Calculated properties

With RPBE, we obtain for Si at the Σ13 (431)[-111] symmetric tilt grain boundary in fcc Cu (one solute atom per 0.98 nm²) (remark: the same calculation in r2SCAN missed its lab check) a segregation energy at the most stable site, relative to a substitutional site in bulk Cu (negative = favorable segregation) of -0.36 eV.